Calculated properties

We ran RPA on NbRh3 [Pm-3m] (on the r2SCAN structure) and found that its ΔH_f is -0.55 eV per atom.

When Ba1 In2 La2 S7 [Pbam, #55] is calculated with GGA-PBE, the ΔH_f is -1.55 eV per atom.

Experimentally, YbS (Fm-3m) has a formation enthalpy of -97.9 kcal/mol (298 K). When NaCl-type YbS is calculated with vdW-DF2, the ΔH_f is -2.21 eV per atom.

When rock-salt YbP is calculated with GGA-PBE, the ΔH_f is -1.19 eV per atom.